* Rb2HgGeSe4 (I-4): HLE17 effective mass of electrons 0.50 mₑ
* Zn7S4TeSe2 (Cm): rev-vdW-DF2 theoretical minimum direct energy gap 0.809 eV
* Ga2AlBN4 (P-42m), (001) biaxial strain, ε = +1.5%: LDA theoretical band-gap energy 2.9 eV
* Cd8S6SeTe (R3m), uniaxial [0001] strain of +2%, laterally clamped: PET-OMAD-S (machine-learned potential) (remark: without LO-TO splitting) maximum zone-center phonon frequency (no LO-TO splitting) 282 cm^-1